Computed values

compound  space group  theory  remark  ΔH_mix relative to Hf₂S₂SeTe (Pm) and Sn₂S₂SeTe (Pm) [meV per atom]
Hf₃SnS₄Se₂Te₂  Cm  LDA  doubtful: it includes the strain energy of another functional's geometry  20.48
HfSnS₂SeTe  P1  OFR2  doubtful: it includes the strain energy of another functional's geometry  30.68